theta-Al2O3 [C2/m, no. 12], H in an interstitial position, charge 0, spin 1/2, about Cs symmetry, nucleus: Al with 6 O at 1.83 to 2.01 Å, 4.29 Å from the atom with the most spin / HSE06 hybrid DFT (remark: this charge is never the stable one; the isotropic part lacks core polarization) / isotropic component of the aluminum-27 hyperfine interaction 18.4 MHz / ²⁷Al anisotropic hyperfine constant b (A∥ = a + 2b) 1.43 MHz
wurtzite AlN [P6_3mc, no. 186], substitutional Mg impurity at the Al site, charge 0, spin 1/2, about C3v symmetry, nucleus: Al with 4 N at 1.84 to 1.91 Å, 3.78 Å from the atom with the most spin, mean of 6 alike / DD-PBE0 on HSE06 geometries (remark: the isotropic part lacks core polarization) / isotropic component of the aluminum-27 hyperfine interaction -1.59 MHz / ²⁷Al anisotropic hyperfine constant b (A∥ = a + 2b) 0.28 MHz
ZnGaInO4 [P2/m, no. 10], O self-interstitial neighboring a substitutional Al impurity at the Zn site, Ga and Zn ordered in rows, charge 0, spin 1/2, about C1 symmetry, nucleus: Al with 5 O at 1.79 to 1.87 Å, part of the defect, 1.79 Å from the atom with the most spin / PBEsol on HSE06 geometries (remark: this charge is never the stable one; the isotropic part lacks core polarization) / isotropic component of the aluminum-27 hyperfine interaction -21.9 MHz / ²⁷Al anisotropic hyperfine constant b (A∥ = a + 2b) -1.07 MHz
monoclinic Ga2O3, Ga vacancy neighboring a substitutional Al impurity at the Ga site, charge -1, spin 1, on the Ga site with 4 O at a mean 1.84 Å and the Ga site with 4 O at a mean 1.84 Å, about C2h symmetry, nucleus: Al with 6 O at 1.91 to 1.98 Å, part of the defect, 3.73 Å from the atom with the most spin / HSE06 hybrid DFT (remark: the isotropic part lacks core polarization) / isotropic component of the aluminum-27 hyperfine interaction -0.61 MHz / ²⁷Al anisotropic hyperfine constant b (A∥ = a + 2b) 0.40 MHz
hexagonal La2O3 [P-3m1], Al on La's site, charge +1, spin 1/2, about Cs symmetry, nucleus: Al with 4 O at 1.80 to 1.81 Å, part of the defect, 3.39 Å from the atom with the most spin / PBEsol on HSE06 geometries (remark: the isotropic part lacks core polarization) / isotropic component of the aluminum-27 hyperfine interaction -2.35 MHz / ²⁷Al anisotropic hyperfine constant b (A∥ = a + 2b) 0.38 MHz